## MoVS4 (P-6m2), In substituting for V, 1 in 4
PBE+D3(BJ) results
lattice constant a: 3.191 Å
lattice constant c: 11.92 Å
mean distance from the doped site to its 6 nearest neighbours: 2.546 Å
change in volume per atom: 4.005 %

## CaF2 (Fm-3m)
GGA-PBEsol results
lattice constant a: 5.420 Å
lab value: a = 5.46 Å (host lattice for dilute Eu2+ doping)

## Pb4SnSe5 (R-3m)
GGA-PBEsol results
lattice constant a: 4.288 Å
lattice constant c: 52.55 Å
density: 7.990 g/cm³
mean distance to the nearest neighbour: 3.025 Å
shortest distance between two atoms: 2.986 Å

## HfZr3C4 (Pm-3m)
r²SCAN results
lattice constant a: 4.694 Å